Simulation summary

When interstitial H in Hf3N4 in C2/m (in the growth that favours it most) is calculated with r2SCAN with HSE06 band edges, the formation energy with Fermi level at valence band top (charge +1) is -0.79 eV, the formation energy with Fermi level at valence band top (charge 0) is 1.09 eV and the formation energy with Fermi level at valence band top (charge -1) is 3.62 eV. We ran PBE0 on C on O's site next to interstitial Cu in alpha-quartz SiO2 in P3221 (remark: C_O–Cu_i(+3) may not be converged; the host may rearrange around C_O–Cu_i(+3)) and found that its binding energy (positive if they attract) (C_O(+2) + Cu_i(+1) → C_O–Cu_i(+3)) is -1.53 eV.